Calculations on ScNb2B4 in Immm with WC yield a calculated VBM–CBM gap of 0.0 eV. Calculations on Sc3Pd2Ni in P4/mmm with HSE03 yield a calculated VBM–CBM gap of 0.0 eV. With DFT-r2SCAN, we obtain for Lu4S3O4 in Amm2 a calculated VBM–CBM gap of 2.2 eV. Calculations on Heusler MnRh2Sn with DFT-HSE06 yield a calculated VBM–CBM gap of 0.0 eV.